Calculated properties

At the RPBE//rev-vdW-DF2 level, CH3CH(ads) → CH2CH(ads) + H(ads) on the Ir(100) surface shows an activation energy from the adsorbed reactant of 0.69 eV. At the collision-limit rate theory on ωB97M-V//ωB97X-D3(BJ) level, the gas-phase ligand exchange CuCl + Si(CH3)3(N(CH3)2) → Cu(N(CH3)2) + SiCl(CH3)3 (remark: not checked against measurements; no saddle was found, and the real rate may be far lower; the pair may be trapped as a complex) shows a log10 of an upper limit on the reaction probability per collision at 100 °C in the high-pressure limit of -13.0, a log10 of an upper limit on the reaction probability per collision at 200 °C in the high-pressure limit of -10.0, a log10 of an upper limit on the reaction probability per collision at 300 °C in the high-pressure limit of -8.1 and a log10 of an upper limit on the reaction probability per collision at 400 °C in the high-pressure limit of -6.8. At the DFT-r2SCAN level, C_O–La_Zr in monoclinic ZrO2 (charge 0, at a 4-fold site of O, C1 symmetry, local vibrational mode: the highest of 2, mainly a stretch of O-C) (remark: its lab check passed, but had no case like this) shows a change in harmonic wavenumber when the defect's carbon-12 atom is replaced by carbon-13 of -23.4 cm-1 and a harmonic wavenumber shift Δν for ¹⁸O-for-¹⁶O substitution at one oxygen atom 1.40 Å from the defect's carbon of -24.6 cm-1. At the rev-vdW-DF2 with HSE06 band edges level, Au on Ba's site in tetragonal BaTiO3 in P4mm (with the pure elements as reservoirs) (remark: the perfect host is probably unstable at 0 K; not checked against measurements) shows a midgap formation energy of 8.29 eV and a favoured charge state with the Fermi energy at the middle of the band gap of -1 e. At the r2SCAN + T-matrix and Boltzmann transport level, the point defect Pt_Ga in rhombohedral GaInZnO4 in #160 (ordered model, charge -1, Pt relaxed off the site, no free-carrier scattering, 1e20 defects/cm³, averaged over directions) (remark: this method missed its lab check on dopants that give free carriers; the defect's scattering is probably a little low; the real, disordered material conducts heat much less well) shows a phonon thermal conductivity at 300 K with mean free paths limited to 20 nm by boundary scattering of 4.49 W/(m·K), a phonon thermal conductivity at 300 K with mean free paths limited to 100 nm by boundary scattering of 7.07 W/(m·K) and a phonon thermal conductivity at 300 K with mean free paths limited to 1000 nm by boundary scattering of 11.3 W/(m·K). At the HSE06 on r2SCAN+rVV10 geometries level, polar orthorhombic (Pca21) HfO2 with Sr on 6.25% of the cation sites and compensating vacancies on 3.12% of the O sites ((001) film at 0% biaxial strain, one quasi-random Hf30Sr2O62 cell, uniform polarization reversal through the tetragonal structure) (remark: the tetragonal structure is distorted) shows a computed band gap Eg (at the transition state) of 5.45 eV. At the DFT-HSE06 level, the point defect Be_B in zinc-blende BAs (in its lowest form at each charge) (remark: not checked against measurements) shows an elastic dipole P at charge -1, Fermi level at the valence band maximum, with Pij = P δij (positive for expansion of the host) of 4.9 eV. At the HISS level, the point defect Al_C in 4H-SiC in #186 (on the quasi-cubic site of C, net spin 1 μB at charge +2 and 2 μB at charge +1, in a metastable form at charge +1) (remark: the same atoms are lower as another defect; the spin is unsure; such values missed their lab check) shows a vertical luminescence energy for conduction-band electron capture, initial defect charge +2 of 1.23 eV, a vertical absorption energy for exciting an electron from the defect at charge +1 to the conduction band of 3.18 eV, a vertical emission energy for radiative hole capture at charge state +1 of 0.50 eV and a vertical photoionization energy for hole emission from charge state +2 of 2.45 eV.